[DFT (r2SCAN)] In7P3As3Sb (Imm2), Te substituting for P (site 2 of 3), 1 in 6: substitution energy E_sub = 0.67 eV
[DFT (r2SCAN)] Na2PbMnCl6 (R3), Se substituting for Cl (site 1 of 2), 1 in 24: substitution energy E_sub = 2.69 eV
[TM] Al8PAs6Sb (Pmm2), substitutional Sn impurity at the P site, 1 of 4 replaced (remark: doubtful: it includes the strain energy of another functional's geometry): substitution energy E_sub = 2.39 eV
[DFT (LDA)] Co3N (P6322), Se substituting for N, 1 in 6 (remark: doubtful): substitution energy E_sub = 3.77 eV
[DFT (r2SCAN)] black ZnP2, substitutional Hg impurity at the Zn site (site 2 of 2), 1 of 16 replaced: substitution energy E_sub = 1.02 eV
[OFR2] SrMg6Ag2 (P4/mmm), substitutional K impurity at the Sr site, 1 of 4 replaced: substitution energy E_sub = 1.31 eV
[DFT-PBEsol] PtPd5GeSi2 (Amm2), Cd substituting for Pd (site 3 of 3), 1 in 20: substitution energy E_sub = 1.07 eV
[hybrid DFT (HSE06)] ScZnGaO4 (Imma), substitutional Mg impurity at the Ga site, 1 of 4 replaced (remark: doubtful: it includes the strain energy of another functional's geometry): substitution energy E_sub = 1.35 eV
[DFT (r2SCAN)] RhPt2CuAl8 (P422), Pd substituting for Pt (next to 8 Al and 2 Cu), 1 in 4: substitution energy E_sub = 0.68 eV
[MACE-MPA-0 (machine-learned potential)] HfZr2TaSe8 (C2/m), substitutional P impurity at the Se site (site 4 of 4), 1 of 16 replaced (remark: doubtful: it includes the strain energy of another functional's geometry): substitution energy E_sub = 1.79 eV
[hybrid DFT (HSE06)] beta-BaV2P4O14, substitutional Ti impurity at the vanadium site, 1 of 4 replaced: substitution energy E_sub = -0.90 eV
[r²SCAN+D3(BJ)-ATM+SOC] ZrTaIr2Si2 (P2_1/m), substitutional Al impurity at the Si site (9-fold site), 1 of 8 replaced (remark: doubtful: it includes the strain energy of another functional's geometry): substitution energy E_sub = 0.81 eV
[AM05] Ga3PAsSb (P21), Sn substituting for Sb, 1 in 8 (remark: doubtful: it includes the strain energy of another functional's geometry): substitution energy E_sub = 0.64 eV
[DFT-PBEsol] TiNb2Ga2 (P4/mbm), substitutional Ta impurity at the Ti site, 1 of 6 replaced: substitution energy E_sub = -0.03 eV
[DFT (r2SCAN)] Sr2Pt4Zn3In (P-4m2), substitutional Sn impurity at the In site, 1 of 4 replaced: substitution energy E_sub = -0.02 eV
[r²SCAN+rVV10] hexagonal diamond Si, substitutional Te impurity, 1 of 72 replaced (remark: doubtful): substitution energy E_sub = 1.95 eV